According to r²SCAN+rVV10, Ba₄Bi₂P (C2/m) has a P 3p orbital occupancy per atom of 4.9 and a VBM-referenced center of mass of the occupied P 3p partial DOS of -1.64 eV.
At the r2SCAN meta-GGA level, Ba₂Au₃InGe₄ (P4̄m2) shows a N_5d(EF) of Ba in states/(eV·Ba atom) of 0.31, a N_5d(EF) of Au in states/(eV·Au atom) of 0.12, a N_5s(EF) of In in states/(eV·In atom) of 0.066, a N_5p(EF) of In in states/(eV·In atom) of 0.15, a N_4s(EF) of Ge in states/(eV·Ge atom) of 0.036 and a N_4p(EF) of Ge in states/(eV·Ge atom) of 0.43.